When an O atom (bonded to 2 In and 1 Ga; to 2 In, 1 Ga and 1 Zn without the defect; 3.28 Å from the defect) at interstitial H (charge -1; as a hydroxyl; nearest metals Zn at 2.6 Å, Zn at 2.7 Å, Zn at 2.8 Å, In at 2.9 Å and In at 3.3 Å) in a-InGaZnO₄ (cooling rate 270 K/ps) is calculated with r2SCAN (remark: not checked against measurements; a learned potential made the glass; metals trap two of the electrons, and in HSE06 such forms are almost never as stable as charge +1; includes a lasting rearrangement of the glass; without the cell's charged background, about 0.2 eV higher per unit of positive charge; with the core hole its sign may differ), the initial-state O 1s binding-energy shift (relative to its element's mean in the defect-free film) is -0.44 eV and the initial-state O 1s binding-energy shift (relative to the same atom without the defect) is -0.37 eV.
When cubic AlZr₃ (space group Pm3̄m, No. 221) (off-stoichiometric, +0.2 at.% Zr) is calculated with r²SCAN + dilute-defect thermodynamics (remark: this method missed its lab check on diffusion in compounds), the effective activation energy at 300 °C of diffusion by the Al vacancy, formation plus migration is 4.00 eV, the effective activation energy at 300 °C of diffusion by the Zr vacancy, formation plus migration is 3.42 eV, the effective activation energy at 300 °C of diffusion by the Al antisite-vacancy pair, formation plus migration is 5.00 eV, the effective activation energy at 300 °C of diffusion by the Al interstitial, formation plus migration is 4.62 eV and the effective activation energy at 300 °C of diffusion by the Zr interstitial, formation plus migration is 4.71 eV.
When gaseous ZrBr (name: zirconium monobromide) is calculated with ωB97X-D3(BJ) (remark: a ground state's spin is unsure), the zero-point energy is 0.017 eV and the harmonic wavenumber is 275 cm-1.
We ran HSE06 ΔSCF on r²SCAN+rVV10 geometries on an O atom (in OH; bonded to H, and to Si of the surface; donating an H bond to N) of reacted N2O (split into N2 (with no bond to the surface) and OH (with H from the slab, on Si)) on H/4H-SiC(0001) (1 ML, atop Si) (adsorbate coverage of 1.02 per nm²) (remark: other products may be lower) and found that its core-level O 1s binding energy (from the vacuum level of the adsorbate-free surface, calibrated to one measured line) is 537.10 eV.
We ran r²SCAN on HSE06 geometries on the complex formed by a H interstitial and Mg incorporated on the Hf sublattice (Hᵢ–Mg_Hf) in baddeleyite-type HfO₂ (charge 0, spin 1/2, about C1 symmetry, nucleus: Mg with 6 O at 2.04 to 2.31 Å and 1 H at 2.09 Å, part of the defect, 2.56 Å from the atom with the most spin) (remark: this charge is never the stable one) and found that its quadrupole coupling eQVzz/h of ²⁵Mg is -4.77 MHz and its net spin on the atom (in its Voronoi cell) is 0.001 electrons.
When the gas-phase dissociative electron attachment e⁻ + SiEtCl → SiEt + Cl⁻ is calculated with CCSD(T)//ωB97X-D3(BJ) (remark: not checked against measurements), the thermochemical threshold energy at 0 K is 0.99 eV.
We ran r²SCAN+rVV10 on an O atom (bonded to C and Ti) of intact adsorbed Ti(OMe)4 on bare RuAl(110) surface (adsorbate coverage of 1.00 per nm²) and found that its bond length O-C is 1.40 Å, its bond length O-Ti is 1.81 Å and its height above the adsorbate-free surface's top heavy atom is 3.3 Å.
When the anation of [Au(H₂O)₄]³⁺ by C₂H₂N₃⁻ in aqueous medium to yield [Au(C₂H₃N₃)(OH)(H₂O)₂]²⁺ and H₂O (ligand, in any protonation state: 1,2,4-triazole) is calculated with PBE0-D3(BJ)/SMD//B3LYP-D4 with 12 explicit outer waters (remark: the same calculation in ωB97M-V/SMD missed its lab check; the method's mean absolute error on like measurements is 2.2 log units), the log10 of the binding constant at 25 °C is 20.4.